First-principles data

Within WC, a two-dimensional crystal of ordered ZnS$_{0.5}$Se$_{0.5}$ (remark: doubtful) is found to have a WF of 4.90 eV.
monoclinic SnSi$_{2}$O$_{6}$ [C2] (under uniaxial strain of +1.5% in the [100] direction) was studied in PBEsol (remark: without LO-TO splitting), where its highest Γ-point phonon frequency equals 1051 cm⁻¹.